Simulation summary

crystal & symmetry & case & theory & E$_{ads}$(C) from BEEF-vdW [eV] & E$_{ads}$(O) from BEEF-vdW [eV] & BEEF-vdW adsorption energy of C relative to that of O [eV] \\
\hline
(001) Pt$_{3}$Ta surface & Pmmn & slab: large & BEEF-vdW, on RPBE's structures & 2.62 & -0.23 & 2.85 \\